Within r2SCAN+rVV10 with independent particles and HSE06's gap, where absorption reaches 1 per μm, ZrI2Cl (Pmmn) (gap: HSE06, wavelength: 589, thickness: 500) (remark: by direct transitions alone, 0.36 eV above the indirect gap) is found to have an optical absorption edge taken at α = 1 μm⁻¹ of 1.12 eV.